Relaxed structures from a DFT study of the etch step (*O)3Si(CH3) + HF(g) + HF(g) → (*O)2SiF(CH3) + *OH + HF(g) (HF breaking the Si-O back bond, with a second HF as the proton's relay) on α-cristobalite SiO2(101) with 4.9 Si-CH3 per nm²

They can include metastable forms, forms that only their symmetry keeps from distorting, and reference structures, such as a clean host or a free molecule. Many lattices were held, and may come from another functional. Learned potentials proposed many of the starting structures, and made any amorphous part.

A slab (8 C, 2 F, 34 H, 56 O and 32 Si atoms), relaxed in r2SCAN+rVV10 with the first 40 atoms held:
132
Lattice="12.8567 0 0 -2.0524 12.6918 0 0 0 25" pbc="T T F"
H 7.08 2.814 6
H 3.353 5.987 6
H -0.375 9.16 6
H 8.755 12.333 6
H 1.73 0.184 6.474
H 10.859 3.357 6.474
H 7.132 6.53 6.474
H 3.405 9.703 6.474
O 5.86 1.102 7.332
O 2.133 4.275 7.332
O 11.262 7.448 7.332
O 7.535 10.621 7.332
Si 6.589 2.542 7.355
Si 2.862 5.715 7.355
Si -0.866 8.888 7.355
Si 8.264 12.061 7.355
Si 2.254 0.295 7.843
O 9.267 0.518 7.774
Si 11.383 3.467 7.843
O 5.539 3.691 7.774
Si 7.656 6.64 7.843
O 1.812 6.864 7.774
Si 3.929 9.813 7.843
O 10.941 10.037 7.774
O 0 2.816 7.898
O 9.129 5.989 7.898
O 5.402 9.162 7.898
O 1.675 12.335 7.898
Si 5.232 0.017 8.345
O 2.383 1.84 8.29
Si 1.505 3.19 8.345
O 11.512 5.013 8.29
Si 10.634 6.363 8.345
O 7.785 8.186 8.29
Si 6.907 9.536 8.345
O 4.058 11.358 8.29
O 7.806 2.577 8.414
O 4.078 5.75 8.414
O 0.351 8.923 8.414
O 9.481 12.096 8.414
Si 9.099 1.72 8.835
Si 5.376 4.894 8.837
Si 1.649 8.068 8.84
Si 10.78 11.237 8.843
O 10.409 2.667 8.874
O 6.682 5.846 8.864
O 2.954 9.02 8.866
O -0.776 12.195 8.867
O 5.286 0.657 9.826
O 1.569 3.821 9.834
O 10.693 6.997 9.833
O 6.924 10.124 9.849
O 8.888 1.121 10.333
O 5.184 4.277 10.311
O 1.438 7.476 10.323
O 10.577 10.639 10.327
Si 4.781 0.405 11.336
Si 10.202 6.733 11.347
O 0.384 2.126 11.413
Si 1.097 3.573 11.356
O 9.486 5.285 11.375
Si 6.461 10.045 11.399
O 1.953 11.682 11.378
O 11.111 0.635 11.72
Si 9.662 1.307 11.715
O 3.611 6.984 11.74
O 5.634 8.672 11.654
O 5.604 11.356 11.743
O 3.787 1.609 11.756
O 7.335 3.809 11.784
Si 5.875 4.508 11.751
O 0.04 4.717 11.78
Si 2.14 7.646 11.768
O 9.153 7.876 11.789
O -0.114 10.106 11.767
Si -1.58 10.775 11.777
O 6.057 6.087 12.065
O 9.725 2.825 12.236
O 2.301 9.201 12.196
O -1.42 12.33 12.209
Si 12.588 0.978 12.342
Si 8.811 4.183 12.348
Si 1.355 10.518 12.335
O 5.998 0.428 12.385
O 2.323 3.649 12.407
O 11.438 6.784 12.393
Si 5.065 7.346 12.384
O 7.768 10.032 12.364
O 4.923 3.806 12.848
O 1.199 6.89 12.843
Si 9.005 9.104 12.849
O 8.793 0.505 12.939
Si 3.642 2.8 12.854
Si -0.112 5.931 12.855
O 10.352 10.015 12.856
Si 5.169 12.302 13.074
H 9.066 0.9 13.827
H 4.398 10.13 13.84
C 12.421 1.485 14.104
C 8.72 4.75 14.096
C 1.252 11.059 14.094
H 11.653 2.257 14.212
H 7.898 5.465 14.201
C 4.886 7.48 14.217
H 0.466 11.81 14.207
C 4.988 10.923 14.303
H 9.636 5.25 14.421
H 2.189 11.495 14.45
F 7.02 0.791 14.5
H 0.497 1.889 14.506
H 4 8.055 14.497
H 5.977 10.494 14.504
C 3.489 2.146 14.565
C -0.299 5.298 14.573
H 4.764 6.467 14.616
H 7.904 7.807 14.636
C 8.754 8.489 14.565
H 12.125 0.633 14.724
H 2.692 1.405 14.655
H 11.747 4.574 14.667
H 5.745 7.938 14.71
H 1.003 10.212 14.74
H 4.431 1.665 14.847
H 8.532 3.912 14.771
H 0.628 4.806 14.882
H 9.643 7.948 14.903
H 8.123 1.221 15.146
F 9.099 1.44 15.273
H 3.294 2.951 15.28
H -0.49 6.118 15.272
H 8.584 9.319 15.256
H 4.539 11.209 15.253

A slab (8 C, 2 F, 34 H, 56 O and 32 Si atoms), relaxed in r2SCAN+rVV10 with the first 40 atoms held:
132
Lattice="12.8567 0 0 -2.0524 12.6918 0 0 0 25" pbc="T T F"
H 7.08 2.814 6
H 3.353 5.987 6
H -0.375 9.16 6
H 8.755 12.333 6
H 1.73 0.184 6.474
H 10.859 3.357 6.474
H 7.132 6.53 6.474
H 3.405 9.703 6.474
O 5.86 1.102 7.332
O 2.133 4.275 7.332
O 11.262 7.448 7.332
O 7.535 10.621 7.332
Si 6.589 2.542 7.355
Si 2.862 5.715 7.355
Si -0.866 8.888 7.355
Si 8.264 12.061 7.355
Si 2.254 0.295 7.843
O 9.267 0.518 7.774
Si 11.383 3.467 7.843
O 5.539 3.691 7.774
Si 7.656 6.64 7.843
O 1.812 6.864 7.774
Si 3.929 9.813 7.843
O 10.941 10.037 7.774
O 0 2.816 7.898
O 9.129 5.989 7.898
O 5.402 9.162 7.898
O 1.675 12.335 7.898
Si 5.232 0.017 8.345
O 2.383 1.84 8.29
Si 1.505 3.19 8.345
O 11.512 5.013 8.29
Si 10.634 6.363 8.345
O 7.785 8.186 8.29
Si 6.907 9.536 8.345
O 4.058 11.358 8.29
O 7.806 2.577 8.414
O 4.078 5.75 8.414
O 0.351 8.923 8.414
O 9.481 12.096 8.414
Si 9.105 1.719 8.844
Si 5.375 4.891 8.837
Si 1.648 8.065 8.839
Si 10.771 11.237 8.838
O 10.396 2.689 8.858
O 6.677 5.849 8.864
O 2.953 9.021 8.867
O -0.777 12.188 8.868
O 1.578 3.854 9.814
O 10.724 7.031 9.817
O 5.292 0.613 9.853
O 6.884 10.119 9.868
O 8.986 1.115 10.342
O 5.195 4.251 10.306
O 1.454 7.448 10.316
O 10.505 10.612 10.301
O 11.502 1.013 11.21
Si 4.66 0.38 11.319
O 9.561 5.294 11.329
Si 10.265 6.738 11.334
O 1.729 11.717 11.281
Si 1.311 3.672 11.39
Si 6.496 9.973 11.433
Si 9.965 1.334 11.611
O 7.452 3.798 11.634
O 3.806 1.681 11.725
O 0.911 2.147 11.678
Si 5.986 4.462 11.699
O 5.666 8.615 11.695
O -0.184 9.974 11.656
Si -1.607 10.735 11.724
O 0.162 4.709 11.844
O 3.628 7.007 11.754
Si 2.157 7.667 11.753
O 9.216 7.865 11.812
O 5.595 11.237 11.903
O 6.102 6.047 12.01
O 2.282 9.25 12.101
O -1.34 12.282 12.1
Si -0.078 1.004 12.219
O 9.859 2.849 12.173
Si 1.238 10.498 12.238
O 2.633 3.959 12.281
Si 8.906 4.154 12.27
O 11.504 6.777 12.373
Si 5.099 7.272 12.391
O 7.796 9.971 12.379
O 5.766 0.205 12.491
O 9.578 0.304 12.795
Si 3.75 2.895 12.81
O 5.157 3.709 12.867
Si -0.051 5.948 12.879
O 1.235 6.945 12.868
Si 9.047 9.08 12.878
O 10.356 10.042 12.872
Si 4.776 11.873 13.137
H 9.737 0.652 13.681
H 3.606 9.805 13.864
C 12.348 1.288 13.993
C 8.735 4.704 14.022
C 1.041 11.029 14
H 11.66 2.126 14.129
H 7.886 5.388 14.119
H 0.057 11.489 14.13
F 7.529 0.169 14.22
C 4.969 7.289 14.236
C 4.236 10.569 14.31
H 1.786 11.763 14.308
H 11.896 0.399 14.44
H 9.624 5.23 14.378
H 2.568 1.542 14.488
C 3.401 2.249 14.497
H 0.397 1.516 14.564
C -0.271 5.327 14.596
H 4.917 6.244 14.561
H 4.069 7.79 14.594
C 8.814 8.462 14.593
H 8.563 3.85 14.684
H 11.795 4.575 14.654
H 5.829 7.747 14.729
H 8.005 7.732 14.655
H 5.153 10.088 14.67
H 1.105 10.172 14.676
H 4.283 1.721 14.874
H 0.657 4.86 14.94
H 9.728 7.974 14.943
H 8.544 1.019 15.164
H 3.166 3.053 15.2
H 3.733 10.997 15.179
H -0.515 6.136 15.29
H 8.589 9.285 15.278
F 9.351 1.416 15.435

A slab (8 C, 2 F, 34 H, 56 O and 32 Si atoms), relaxed in r2SCAN+rVV10 with the first 40 atoms held:
132
Lattice="12.8567 0 0 -2.0524 12.6918 0 0 0 25" pbc="T T F"
H 7.08 2.814 6
H 3.353 5.987 6
H -0.375 9.16 6
H 8.755 12.333 6
H 1.73 0.184 6.474
H 10.859 3.357 6.474
H 7.132 6.53 6.474
H 3.405 9.703 6.474
O 5.86 1.102 7.332
O 2.133 4.275 7.332
O 11.262 7.448 7.332
O 7.535 10.621 7.332
Si 6.589 2.542 7.355
Si 2.862 5.715 7.355
Si -0.866 8.888 7.355
Si 8.264 12.061 7.355
Si 2.254 0.295 7.843
O 9.267 0.518 7.774
Si 11.383 3.467 7.843
O 5.539 3.691 7.774
Si 7.656 6.64 7.843
O 1.812 6.864 7.774
Si 3.929 9.813 7.843
O 10.941 10.037 7.774
O 0 2.816 7.898
O 9.129 5.989 7.898
O 5.402 9.162 7.898
O 1.675 12.335 7.898
Si 5.232 0.017 8.345
O 2.383 1.84 8.29
Si 1.505 3.19 8.345
O 11.512 5.013 8.29
Si 10.634 6.363 8.345
O 7.785 8.186 8.29
Si 6.907 9.536 8.345
O 4.058 11.358 8.29
O 7.806 2.577 8.414
O 4.078 5.75 8.414
O 0.351 8.923 8.414
O 9.481 12.096 8.414
Si 9.103 1.722 8.838
Si 5.376 4.894 8.841
Si 1.648 8.066 8.842
Si 10.778 11.238 8.842
O 10.409 2.671 8.87
O 6.681 5.846 8.866
O 2.954 9.02 8.866
O -0.773 12.192 8.866
O 5.277 0.64 9.84
O 1.549 3.805 9.842
O 10.674 6.986 9.839
O 6.966 10.149 9.84
O 8.889 1.125 10.327
O 5.168 4.292 10.321
O 1.436 7.472 10.324
O 10.561 10.639 10.32
Si 4.732 0.386 11.337
Si 1.002 3.55 11.34
Si 10.134 6.736 11.341
Si 6.432 9.905 11.341
O 0.23 2.132 11.363
O 9.365 5.315 11.362
O 5.633 8.506 11.392
O 1.931 11.652 11.377
O -0.019 4.73 11.75
O 5.432 11.122 11.716
Si 9.555 1.32 11.777
O 3.714 1.562 11.758
O 7.269 3.778 11.846
Si 5.809 4.47 11.792
O 3.544 6.951 11.832
Si 2.082 7.636 11.795
O 9.11 7.91 11.761
O -0.177 10.122 11.816
Si -1.642 10.802 11.788
O 10.994 0.61 11.865
O 9.694 2.863 12.219
O 5.974 6.029 12.193
O 2.244 9.191 12.218
O -1.484 12.361 12.195
O 5.952 0.423 12.409
Si 12.503 0.996 12.365
O 2.207 3.575 12.423
Si 8.756 4.193 12.361
O 11.346 6.756 12.415
Si 5.032 7.347 12.358
O 7.631 9.94 12.423
Si 1.306 10.514 12.354
O 4.826 3.742 12.843
O 1.106 6.897 12.845
O 10.252 10.062 12.845
Si 5.205 12.259 12.839
O 8.553 0.602 12.871
Si 3.54 2.75 12.858
Si -0.188 5.915 12.852
Si 8.951 9.093 12.873
C 12.477 1.55 14.119
C 8.701 4.749 14.116
C 4.965 7.873 14.123
C 1.225 11.074 14.109
H 0.364 11.735 14.249
H 8.961 1.002 14.279
H 11.627 2.214 14.297
H 7.833 5.395 14.27
H 4.096 8.516 14.288
H 0.529 2.091 14.393
H 9.59 5.316 14.402
H 5.855 8.427 14.432
H 2.119 11.62 14.418
C 5.062 11.583 14.541
C 3.391 2.1 14.572
H 11.702 4.521 14.65
C -0.357 5.261 14.563
C 8.776 8.445 14.58
H 4.277 10.826 14.599
H 2.619 1.335 14.669
H 7.982 7.702 14.667
H 12.369 0.688 14.785
H 8.612 3.892 14.791
H 4.863 7.001 14.776
H 1.099 10.216 14.776
H 6.007 11.115 14.836
H 4.344 1.656 14.875
H 0.578 4.783 14.869
H 9.713 7.973 14.893
F 9.278 1.21 15.177
H 3.164 2.908 15.274
H -0.564 6.072 15.268
H 8.567 9.268 15.269
H 4.835 12.368 15.269
F 8.497 11.709 15.519
H 8.058 12.544 15.491

A slab (8 C, 2 F, 34 H, 56 O and 32 Si atoms), relaxed in r2SCAN+rVV10 with the first 40 atoms held:
132
Lattice="12.8567 0 0 -2.0524 12.6918 0 0 0 25" pbc="T T F"
H 7.08 2.814 6
H 3.353 5.987 6
H -0.375 9.16 6
H 8.755 12.333 6
H 1.73 0.184 6.474
H 10.859 3.357 6.474
H 7.132 6.53 6.474
H 3.405 9.703 6.474
O 5.86 1.102 7.332
O 2.133 4.275 7.332
O 11.262 7.448 7.332
O 7.535 10.621 7.332
Si 6.589 2.542 7.355
Si 2.862 5.715 7.355
Si -0.866 8.888 7.355
Si 8.264 12.061 7.355
Si 2.254 0.295 7.843
O 9.267 0.518 7.774
Si 11.383 3.467 7.843
O 5.539 3.691 7.774
Si 7.656 6.64 7.843
O 1.812 6.864 7.774
Si 3.929 9.813 7.843
O 10.941 10.037 7.774
O 0 2.816 7.898
O 9.129 5.989 7.898
O 5.402 9.162 7.898
O 1.675 12.335 7.898
Si 5.232 0.017 8.345
O 2.383 1.84 8.29
Si 1.505 3.19 8.345
O 11.512 5.013 8.29
Si 10.634 6.363 8.345
O 7.785 8.186 8.29
Si 6.907 9.536 8.345
O 4.058 11.358 8.29
O 7.806 2.577 8.414
O 4.078 5.75 8.414
O 0.351 8.923 8.414
O 9.481 12.096 8.414
Si 9.103 1.721 8.84
Si 5.376 4.894 8.841
Si 1.649 8.067 8.842
Si 10.778 11.237 8.842
O 10.409 2.671 8.87
O 6.681 5.846 8.867
O 2.954 9.02 8.866
O -0.774 12.191 8.866
O 5.271 0.641 9.838
O 1.543 3.81 9.841
O 10.674 6.989 9.837
O 6.972 10.147 9.839
O 8.895 1.128 10.332
O 5.167 4.29 10.319
O 1.44 7.472 10.324
O 10.56 10.629 10.316
Si 4.74 0.389 11.34
Si 1.016 3.549 11.345
Si 10.141 6.735 11.339
Si 6.443 9.905 11.342
O 0.27 2.117 11.373
O 9.384 5.308 11.363
O 5.643 8.507 11.397
O 1.946 11.65 11.387
O 5.442 11.123 11.709
Si 9.568 1.32 11.781
O 3.719 1.56 11.77
O 7.281 3.777 11.827
Si 5.82 4.467 11.784
O -0.019 4.712 11.774
O 3.556 6.95 11.823
Si 2.092 7.631 11.792
O 9.109 7.899 11.765
O -0.166 10.112 11.798
Si -1.635 10.785 11.781
O 11.013 0.622 11.857
O 9.702 2.861 12.233
O 5.986 6.027 12.184
O 2.252 9.186 12.221
O -1.479 12.341 12.192
O 5.972 0.436 12.397
Si 12.524 0.985 12.369
O 2.232 3.592 12.414
Si 8.762 4.191 12.359
O 11.361 6.764 12.402
Si 5.043 7.342 12.355
O 7.643 9.941 12.422
Si 1.311 10.508 12.351
O 4.847 3.738 12.844
O 1.12 6.885 12.842
O 10.266 10.043 12.843
Si 5.215 12.259 12.832
O 8.573 0.591 12.875
Si 3.553 2.757 12.862
Si -0.184 5.917 12.856
Si 8.956 9.085 12.875
C 12.524 1.523 14.132
C 8.683 4.754 14.111
C 4.973 7.857 14.124
C 1.209 11.068 14.105
H -0.24 2.607 14.226
H 0.357 11.742 14.227
H 8.932 0.996 14.296
H 7.806 5.389 14.256
H 4.109 8.505 14.291
H 9.562 5.332 14.404
H 5.865 8.402 14.442
H 2.104 11.6 14.435
C 5.043 11.57 14.524
H 11.6 1.224 14.632
C 3.396 2.125 14.581
C -0.377 5.308 14.582
C 8.777 8.443 14.585
H 4.25 10.819 14.554
H 0.49 1.065 14.684
H 2.621 1.364 14.674
H 11.657 4.597 14.688
H 7.984 7.698 14.671
H 8.599 3.898 14.787
H 4.862 6.981 14.77
H 1.054 10.215 14.772
H 5.975 11.088 14.835
H 4.344 1.683 14.9
H 0.542 4.815 14.912
H 9.713 7.971 14.9
F 9.193 1.197 15.214
H 3.157 2.939 15.272
H -0.564 6.147 15.259
H 8.564 9.266 15.272
H 4.805 12.345 15.258
H 7.903 12.504 15.611
F 8.336 11.669 15.669

A slab (8 C, 2 F, 34 H, 56 O and 32 Si atoms), relaxed in r2SCAN+rVV10 with the first 40 atoms held:
132
Lattice="12.8567 0 0 -2.0524 12.6918 0 0 0 25" pbc="T T F"
H 7.08 2.814 6
H 3.353 5.987 6
H -0.375 9.16 6
H 8.755 12.333 6
H 1.73 0.184 6.474
H 10.859 3.357 6.474
H 7.132 6.53 6.474
H 3.405 9.703 6.474
O 5.86 1.102 7.332
O 2.133 4.275 7.332
O 11.262 7.448 7.332
O 7.535 10.621 7.332
Si 6.589 2.542 7.355
Si 2.862 5.715 7.355
Si -0.866 8.888 7.355
Si 8.264 12.061 7.355
Si 2.254 0.295 7.843
O 9.267 0.518 7.774
Si 11.383 3.467 7.843
O 5.539 3.691 7.774
Si 7.656 6.64 7.843
O 1.812 6.864 7.774
Si 3.929 9.813 7.843
O 10.941 10.037 7.774
O 0 2.816 7.898
O 9.129 5.989 7.898
O 5.402 9.162 7.898
O 1.675 12.335 7.898
Si 5.232 0.017 8.345
O 2.383 1.84 8.29
Si 1.505 3.19 8.345
O 11.512 5.013 8.29
Si 10.634 6.363 8.345
O 7.785 8.186 8.29
Si 6.907 9.536 8.345
O 4.058 11.358 8.29
O 7.806 2.577 8.414
O 4.078 5.75 8.414
O 0.351 8.923 8.414
O 9.481 12.096 8.414
Si 9.104 1.721 8.839
Si 5.376 4.893 8.844
Si 1.649 8.067 8.841
Si 10.778 11.239 8.841
O 10.408 2.674 8.867
O 6.681 5.848 8.867
O 2.956 9.019 8.867
O -0.772 12.19 8.868
O 5.27 0.643 9.836
O 1.544 3.805 9.842
O 10.676 6.969 9.844
O 6.95 10.141 9.853
O 8.9 1.104 10.313
O 5.168 4.299 10.326
O 1.441 7.47 10.321
O 10.556 10.639 10.32
Si 4.734 0.359 11.33
O 0.245 2.095 11.34
Si 1 3.523 11.337
Si 10.141 6.696 11.341
O 9.381 5.275 11.386
O 5.766 8.429 11.446
Si 6.447 9.883 11.364
O 1.96 11.609 11.35
O 9.1 7.873 11.737
O 11.006 0.566 11.845
Si 9.548 1.261 11.782
O 3.683 1.502 11.764
O 7.276 3.745 11.83
Si 5.811 4.425 11.802
O -0.032 4.689 11.766
O 3.577 6.961 11.797
Si 2.099 7.616 11.788
O -0.16 10.105 11.779
Si -1.624 10.783 11.779
O 5.382 11.012 11.801
O 9.698 2.809 12.207
O 2.246 9.164 12.24
O -1.483 12.332 12.223
O 5.963 5.968 12.269
Si 1.316 10.495 12.339
O 5.955 0.405 12.392
Si 12.502 0.976 12.355
O 2.21 3.546 12.415
Si 8.764 4.134 12.366
O 11.358 6.744 12.41
Si 5.054 7.309 12.385
O 7.7 9.996 12.425
O 8.579 0.479 12.813
O 4.831 3.664 12.832
O 1.133 6.849 12.827
Si 8.988 9.046 12.849
O 10.294 10.003 12.837
Si 3.528 2.699 12.856
Si -0.18 5.891 12.853
Si 5.197 12.239 12.859
H 8.039 11.376 13.599
C 12.471 1.577 14.095
C 8.708 4.657 14.129
C 4.908 7.87 14.133
C 1.193 11.079 14.084
H 4.187 8.69 14.194
H 0.344 11.761 14.183
H 0.494 2.178 14.337
H 11.586 2.196 14.266
H 7.829 5.282 14.311
H 9.59 5.228 14.425
H 2.085 11.61 14.422
F 8.326 11.713 14.436
C 8.777 8.379 14.547
C 3.367 2.067 14.576
C -0.348 5.273 14.577
H 7.975 7.64 14.599
H 5.852 8.223 14.552
C 4.995 11.644 14.587
H 2.563 1.337 14.683
H 11.724 4.52 14.678
H 4.132 10.984 14.691
H 12.422 0.739 14.795
H 8.642 3.775 14.774
H 4.537 7.055 14.762
H 1.022 10.233 14.756
H 4.303 1.587 14.878
H 0.594 4.82 14.899
H 9.703 7.884 14.855
H 5.877 11.09 14.919
H 9.686 0.514 15.02
H 3.177 2.889 15.272
H -0.573 6.096 15.261
H 8.568 9.178 15.262
H 4.867 12.492 15.265
F 9.447 1.282 15.5

A slab (8 C, 2 F, 34 H, 56 O and 32 Si atoms), relaxed in r2SCAN+rVV10 with the first 40 atoms held:
132
Lattice="12.8567 0 0 -2.0524 12.6918 0 0 0 25" pbc="T T F"
H 7.08 2.814 6
H 3.353 5.987 6
H -0.375 9.16 6
H 8.755 12.333 6
H 1.73 0.184 6.474
H 10.859 3.357 6.474
H 7.132 6.53 6.474
H 3.405 9.703 6.474
O 5.86 1.102 7.332
O 2.133 4.275 7.332
O 11.262 7.448 7.332
O 7.535 10.621 7.332
Si 6.589 2.542 7.355
Si 2.862 5.715 7.355
Si -0.866 8.888 7.355
Si 8.264 12.061 7.355
Si 2.254 0.295 7.843
O 9.267 0.518 7.774
Si 11.383 3.467 7.843
O 5.539 3.691 7.774
Si 7.656 6.64 7.843
O 1.812 6.864 7.774
Si 3.929 9.813 7.843
O 10.941 10.037 7.774
O 0 2.816 7.898
O 9.129 5.989 7.898
O 5.402 9.162 7.898
O 1.675 12.335 7.898
Si 5.232 0.017 8.345
O 2.383 1.84 8.29
Si 1.505 3.19 8.345
O 11.512 5.013 8.29
Si 10.634 6.363 8.345
O 7.785 8.186 8.29
Si 6.907 9.536 8.345
O 4.058 11.358 8.29
O 7.806 2.577 8.414
O 4.078 5.75 8.414
O 0.351 8.923 8.414
O 9.481 12.096 8.414
Si 9.102 1.721 8.839
Si 5.376 4.893 8.842
Si 1.649 8.067 8.842
Si 10.779 11.238 8.841
O 10.41 2.67 8.87
O 6.681 5.847 8.866
O 2.954 9.02 8.866
O -0.773 12.192 8.867
O 5.269 0.643 9.836
O 1.551 3.807 9.841
O 10.679 6.984 9.839
O 6.968 10.148 9.84
O 8.885 1.125 10.33
O 5.171 4.291 10.32
O 1.435 7.475 10.325
O 10.563 10.64 10.321
Si 4.738 0.397 11.34
Si 1.011 3.555 11.342
Si 10.142 6.727 11.34
Si 6.433 9.907 11.341
O 0.241 2.134 11.366
O 9.377 5.305 11.363
O 5.638 8.508 11.398
O 1.944 11.658 11.391
O -0.016 4.732 11.749
O 5.434 11.122 11.717
O 11.002 0.611 11.846
Si 9.558 1.314 11.778
O 3.718 1.569 11.766
O 7.272 3.779 11.844
Si 5.812 4.47 11.792
O 3.548 6.953 11.822
Si 2.086 7.637 11.794
O 9.116 7.902 11.758
O -0.169 10.127 11.814
Si -1.635 10.804 11.786
O 9.69 2.854 12.232
O 5.982 6.032 12.184
O 2.247 9.192 12.22
O -1.481 12.361 12.2
O 5.975 0.445 12.388
Si 12.506 0.998 12.358
O 2.213 3.581 12.424
Si 8.757 4.19 12.365
O 11.352 6.758 12.415
Si 5.035 7.343 12.355
O 7.638 9.942 12.42
Si 1.313 10.518 12.359
O 4.824 3.755 12.843
O 1.112 6.897 12.845
O 10.255 10.065 12.845
Si 5.206 12.263 12.838
O 8.58 0.573 12.879
Si 3.546 2.756 12.871
Si -0.182 5.914 12.853
Si 8.957 9.089 12.859
C 12.453 1.544 14.115
C 8.704 4.771 14.112
C 4.957 7.856 14.124
C 1.219 11.072 14.115
H 0.362 11.74 14.244
H 8.931 1.035 14.292
H 11.639 2.258 14.266
H 7.817 5.392 14.265
H 4.089 8.501 14.288
H 0.526 2.023 14.43
H 9.58 5.366 14.38
H 5.846 8.403 14.448
H 2.11 11.613 14.442
H 4.268 10.782 14.536
C 5.013 11.581 14.531
C 3.399 2.112 14.583
C -0.354 5.261 14.564
C 8.78 8.45 14.573
H 2.65 1.324 14.674
H 11.683 4.547 14.658
H 7.981 7.712 14.662
H 12.268 0.692 14.775
H 8.638 3.927 14.803
H 4.845 6.978 14.767
H 1.076 10.216 14.78
H 4.366 1.712 14.905
H 0.57 4.755 14.86
H 9.713 7.972 14.888
H 5.956 11.158 14.888
F 9.101 1.373 15.19
H 4.69 12.351 15.237
H 3.136 2.917 15.276
H -0.529 6.076 15.273
H 8.572 9.266 15.271
H 7.624 1.876 15.632
F 6.716 2.111 15.727

A slab (8 C, 1 F, 33 H, 56 O and 32 Si atoms), relaxed in r2SCAN+rVV10 with the first 40 atoms held:
130
Lattice="12.8567 0 0 -2.0524 12.6918 0 0 0 25" pbc="T T F"
H 7.08 2.814 6
H 3.353 5.987 6
H -0.375 9.16 6
H 8.755 12.333 6
H 1.73 0.184 6.474
H 10.859 3.357 6.474
H 7.132 6.53 6.474
H 3.405 9.703 6.474
O 5.86 1.102 7.332
O 2.133 4.275 7.332
O 11.262 7.448 7.332
O 7.535 10.621 7.332
Si 6.589 2.542 7.355
Si 2.862 5.715 7.355
Si -0.866 8.888 7.355
Si 8.264 12.061 7.355
Si 2.254 0.295 7.843
O 9.267 0.518 7.774
Si 11.383 3.467 7.843
O 5.539 3.691 7.774
Si 7.656 6.64 7.843
O 1.812 6.864 7.774
Si 3.929 9.813 7.843
O 10.941 10.037 7.774
O 0 2.816 7.898
O 9.129 5.989 7.898
O 5.402 9.162 7.898
O 1.675 12.335 7.898
Si 5.232 0.017 8.345
O 2.383 1.84 8.29
Si 1.505 3.19 8.345
O 11.512 5.013 8.29
Si 10.634 6.363 8.345
O 7.785 8.186 8.29
Si 6.907 9.536 8.345
O 4.058 11.358 8.29
O 7.806 2.577 8.414
O 4.078 5.75 8.414
O 0.351 8.923 8.414
O 9.481 12.096 8.414
Si 9.101 1.718 8.845
Si 5.376 4.895 8.843
Si 1.649 8.067 8.842
Si 10.779 11.24 8.842
O 10.408 2.667 8.87
O 6.681 5.846 8.865
O 2.954 9.022 8.864
O -0.771 12.192 8.865
O 1.536 3.821 9.834
O 10.669 6.994 9.835
O 7.002 10.13 9.837
O 5.291 0.609 9.854
O 8.859 1.107 10.328
O 5.159 4.308 10.325
O 1.437 7.482 10.326
O 10.57 10.659 10.328
H 5.454 11.907 10.893
Si 0.953 3.621 11.325
Si 10.084 6.812 11.328
Si 6.38 9.957 11.318
Si 4.712 0.49 11.361
O 0.157 2.218 11.376
O 9.253 5.431 11.383
O 5.587 8.562 11.46
O 5.322 11.175 11.51
O 1.935 11.756 11.527
O 3.647 1.675 11.64
O -0.051 4.832 11.688
O 9.102 8.044 11.686
Si 9.509 1.372 11.795
Si 5.771 4.505 11.807
Si 2.054 7.683 11.805
Si -1.661 10.878 11.802
O 10.949 0.651 11.861
O 7.227 3.806 11.88
O 3.508 6.986 11.884
O -0.193 10.208 11.869
O 9.695 2.952 12.09
O 5.942 6.068 12.199
O 2.223 9.245 12.193
O -1.511 12.445 12.179
Si 8.726 4.238 12.346
O 5.91 0.697 12.42
Si 12.445 1.059 12.357
O 2.143 3.652 12.424
O 11.28 6.814 12.422
Si 4.999 7.38 12.403
O 7.56 10.029 12.426
Si 1.298 10.563 12.419
Si 3.477 2.802 12.809
O 4.757 3.8 12.843
Si -0.238 5.981 12.826
O 1.041 6.982 12.848
Si 8.9 9.189 12.827
O 8.54 0.725 12.903
O 10.191 10.178 12.855
Si 7.067 0.51 13.529
H 4.374 10.877 13.946
C 12.393 1.589 14.123
C 8.71 4.719 14.124
C 4.942 7.875 14.179
C 1.208 10.998 14.209
H 11.528 2.237 14.292
H 7.841 5.353 14.323
H 0.429 2.14 14.426
H 9.602 5.272 14.425
H 4.085 8.531 14.36
H 0.369 11.675 14.39
H 2.554 1.272 14.509
F 6.863 1.731 14.546
C 3.306 2.064 14.486
C -0.392 5.277 14.519
H 7.959 7.694 14.545
H 5.84 8.411 14.495
C 8.732 8.464 14.509
C 4.906 11.647 14.506
H 11.684 4.519 14.584
H 2.116 11.481 14.574
H 5.914 11.27 14.704
H 12.289 0.718 14.777
H 4.261 1.645 14.814
H 8.616 3.83 14.755
H 0.554 4.812 14.81
H 4.828 6.993 14.816
H 9.678 8.003 14.808
H 1.041 10.095 14.805
H 3.017 2.829 15.213
H -0.616 6.063 15.246
H 8.485 9.233 15.247
H 4.404 11.803 15.464
